CsAg2YCl6 (space group R-3, no. 148) / DFT-LDA / average electron effective mass 0.43 mₑ
BaSrAuAs (space group F-43m) / r2SCAN meta-GGA / average electron effective mass 0.16 mₑ
YScIn2N4 (space group P4mm, no. 99) / rSCAN / average electron effective mass 0.34 mₑ
Mg2Ga2S3Te2 (space group P-3m1, no. 164) / HLE17 / average electron effective mass 0.37 mₑ
ScAgF4 (space group P4/mmm, no. 123) / DFT (PBEsol) / average electron effective mass 0.60 mₑ
K2HfF4BrCl (space group Cm) / r2SCAN+SOC / average electron effective mass 3.69 mₑ
GaAlS3 (space group R32, no. 155) / r2SCAN meta-GGA / average electron effective mass 0.49 mₑ
BaSrCa2O8 (space group C2/m, no. 12) / DFT-LDA (remark: doubtful) / average electron effective mass 0.82 mₑ